| Compound | Symmetry | Functional | Shear modulus (VRH average) [GPa] | Modulus of elasticity (Hill average) [GPa] | Elastic constant C<sub>11</sub> [GPa] | Elastic constant C<sub>12</sub> [GPa] | Elastic constant C<sub>13</sub> [GPa] | Elastic constant C<sub>33</sub> [GPa] |
|---|---|---|---|---|---|---|---|---|
| GeSi<sub>4</sub>C | P3m1 | MACE-MPA-0 (machine-learned potential) | 33.93 | 89.82 | 114.6 | 54.42 | 64.70 | 193.2 |
| Fe2CoPt | P-6m2 | SevenNet-0 (machine-learned potential) | 40.00 | 114.2 | 329.7 | 282.4 | 210.9 | 327.7 |